DFT results

## Y17Ga6CmO36 (space group Cm, #8)
r²SCAN results
ρ_calc: 5.72 g/cm³
energy above the lowest-energy combination of other phases: 3 meV/atom
atomization energy per atom: 6.65 eV atom⁻¹

## TmP (space group Fm-3m, #225)
r²SCAN results
ρ_calc: 7.66 g/cm³
energy above the lowest-energy combination of other phases: -282 meV/atom
electronic density of states at the Fermi level N(EF): 0.08 per eV per atom
experiment: density = 7.669 g/cm³ (X-ray)

## Lu3GeNb3WO16 (space group P1, #1)
r2SCANh results
ρ_calc: 7.62 g/cm³
energy above the lowest-energy combination of other phases: 60 meV/atom

## TlDyP2Se6 (space group P21)
r2SCAN+rVV10 results
ρ_calc: 5.81 g/cm³
energy above the lowest-energy combination of other phases: -44 meV/atom